First-principles data

formula; space group; case; functional; remark; result
GaAlSb2; Cm; -1.6% uniaxial strain along [001]; PET-OMAD-S (machine-learned potential); -; "strain energy 1.414 meV atom⁻¹; applied uniaxial stress (σ > 0 for tension) -0.962 GPa"
ordered Ba0.5Sr0.5TiO3; R3m; biaxially strained by -3% in the (0001) plane; PBE; -; "strain energy 24.60 meV atom⁻¹; ⟨σ_∥⟩ (tension positive) -10.67 GPa"
Nb3MoO8; Cmmm; -3% (100) biaxial strain, out-of-plane dimension fixed; SevenNet-0 (machine-learned potential); -; "strain energy 39.01 meV atom⁻¹; ⟨σ_∥⟩ (tension positive) -18.61 GPa"
Pb2ZrSnO6; P4mm; uniaxially strained by -2.4% along [001]; PET-OMAD-S (machine-learned potential); -; "strain energy 4.846 meV atom⁻¹; applied uniaxial stress (σ > 0 for tension) -4.880 GPa"
stannite-type AZTS; -; biaxially strained by +0.8% in the (100) plane; PET-OMAD-S (machine-learned potential); -; "strain energy 0.491 meV atom⁻¹; ⟨σ_∥⟩ (tension positive) 0.431 GPa"
ordered Hf0.5Ti0.5O2; P2_12_12; biaxially strained by -2% in the (001) plane; PBE; doubtful; strain energy 9.720 meV atom⁻¹
BaPbZr2O6; Pmm2; biaxially strained by +1.5% in the (100) plane; PBE; -; "strain energy 4.290 meV atom⁻¹; ⟨σ_∥⟩ (tension positive) 3.190 GPa"
ordered Zr0.25Ti0.75O2; C222; biaxially strained by -2.4% in the (100) plane; PBEsol; -; "strain energy 9.320 meV atom⁻¹; ⟨σ_∥⟩ (tension positive) -4.981 GPa"
gamma-TiCu; P4/nmm; +1.5% (110) biaxial strain, out-of-plane dimension fixed; EAM (force field); -; "strain energy 5.119 meV atom⁻¹; ⟨σ_∥⟩ (tension positive) 3.530 GPa"
AlInGa2S6; R3; +3.6% shear strain between [0001] and [1-100]; PET-OMat-S (machine-learned potential); -; "strain energy 1.034 meV atom⁻¹; shear component of the stress tensor 0.473 GPa"
BeZnSeTe; P3m1; -0.75% biaxial strain in the (0001) plane; PBE+D3(BJ); -; "strain energy 1.318 meV atom⁻¹; ⟨σ_∥⟩ (tension positive) -1.085 GPa"
WSeS (tungsten sulfide selenide); Cm; biaxially strained by +1% in the (001) plane; PBE+D3(BJ); -; "strain energy 2.883 meV atom⁻¹; ⟨σ_∥⟩ (tension positive) 2.525 GPa"
ordered Si0.5Ge0.375Sn0.125; Cm; uniaxially strained by +0.8% along [010]; PBE; -; "strain energy 0.571 meV atom⁻¹; applied uniaxial stress (σ > 0 for tension) 0.998 GPa"
InNaO; P4/mmm; +2% (001) biaxial strain, out-of-plane dimension fixed; PET-OMAD-S (machine-learned potential); -; "strain energy 3.971 meV atom⁻¹; ⟨σ_∥⟩ (tension positive) 1.789 GPa"
ordered Mg0.25Zn0.75Te; Amm2; biaxially strained by +0.75% in the (001) plane; PBEsol; -; "strain energy 0.398 meV atom⁻¹; ⟨σ_∥⟩ (tension positive) 0.472 GPa"
FeNiTe2; P-3m1; -4.5% biaxial strain in the (10-10) plane, other dimensions held; MACE-MPA-0 (machine-learned potential); -; "strain energy 39.11 meV atom⁻¹; ⟨σ_∥⟩ (tension positive) -8.494 GPa"